Calculated properties

At the SevenNet-l3i5 (machine-learned potential) level, Co₃Cu₅ in P4mm shows a bulk modulus B of 187 GPa. According to PET-MAD-S 1.6 (machine-learned potential), Ag₉NTe₃ in Pm3̄m has a bulk modulus B of 62 GPa. According to r2SCAN, In₃PtZr₄ in P4/mmm has a bulk modulus B of 109 GPa. According to PBEsol, PSiV in P4/nmm has a bulk modulus B of 179 GPa. According to PBEsol, Se₃Sr₂ in P1̄ has a bulk modulus B of 42 GPa. At the PBEsol level, GaIrRhZn in F4̄3m shows a bulk modulus B of 230 GPa. According to HSE06, Mg2Sn2P3As in C2 has a bulk modulus B of 61 GPa. According to PBEsol, Ag₂Mg₃SnZr₂ in Fmmm has a bulk modulus B of 82 GPa.